| Compound | Space group | System | Method | Seebeck coefficient with 10²⁰ electrons per cm³ at 600 K, with scattering in proportion to the density of states [μV/K] | Seebeck coefficient with 10²⁰ holes per cm³ at 600 K, with scattering in proportion to the density of states [μV/K] |
|---|---|---|---|---|---|
| rhombohedral Bi<sub>4</sub>Te<sub>3</sub>S<sub>3</sub> | R3m | temperature: 600, bands: hse06, doping: 20 | Boltzmann transport with scattering in proportion to the density of states (r2SCAN's bands fitted to HSE06's, with spin-orbit coupling) | -58 | 19 |
| tetragonal Ag<sub>2</sub>ZnGeTe<sub>4</sub> | I-4 | temperature: 600, bands: hse06, doping: 20 | Boltzmann transport with scattering in proportion to the density of states (r2SCAN's bands fitted to HSE06's, with spin-orbit coupling) | -3 | 83 |